At the DFT (LDA) level, In substituting for Si (In_Si) in Cu2HgSiS2Se2 (Fmm2) (1 in 4) shows a calculated largest energy gap near the Fermi level of 0.348 eV and a calculated HOMO-LUMO gap of 0.000 eV.

At the r²SCAN+D3(BJ) level, F substituting for Cl (F_Cl) (next to 1 Ag) in Cs2AgAuCl6 (I4/mmm) (1 in 24) shows a calculated largest energy gap near the Fermi level of 1.887 eV and a calculated HOMO-LUMO gap of 0.625 eV.

According to r²SCAN0, Sb substituting for S (Sb_S) (next to 1 As and 3 Bi) in Bi3AsS6 (Cmc21) (1 in 24) has a calculated largest energy gap near the Fermi level of 1.662 eV, a calculated HOMO-LUMO gap of 1.662 eV, a cell spin magnetic moment of 1 μB and a largest atomic spin magnetic moment of 0.363 μB.

According to hybrid DFT (HSE06), Ga substituting for Hg (Ga_Hg) (site 1 of 2) in ordered Mg0.2Cd0.4Hg0.4Te (Cm) (1 in 6) has a calculated largest energy gap near the Fermi level of 0.982 eV and a calculated HOMO-LUMO gap of 0.000 eV.

At the r²SCAN+rVV10 level, Co substituting for Ag in ScAgSn2Se4 (P2/m) (1 in 4) (remark: doubtful: the cells may differ in a second way, such as a distortion that only some of them made, so their differences needn't come from the stated change) shows a calculated largest energy gap near the Fermi level of 0.389 eV and a calculated HOMO-LUMO gap of 0.389 eV.

At the hybrid DFT (HSE06) level, YInZnS3 (Cmcm) shows a calculated largest energy gap near the Fermi level of 2.617 eV and a calculated HOMO-LUMO gap of 2.617 eV.

According to DFT (r2SCAN), Se substituting for S (2-fold site) in NaH2S2O4 (C2) (1 in 8) (remark: doubtful: the cell isn't fully relaxed) has a calculated largest energy gap near the Fermi level of 3.594 eV and a calculated HOMO-LUMO gap of 3.594 eV.

At the hybrid DFT (HSE06) level, spinel ZnGa2O4 (Fd-3m) shows a calculated largest energy gap near the Fermi level of 4.414 eV and a calculated HOMO-LUMO gap of 4.414 eV.